DFT results

BaHfAs2O8 (P-3) by SevenNet-0 (machine-learned potential) -> formation energy from the elements -2.25 eV/atom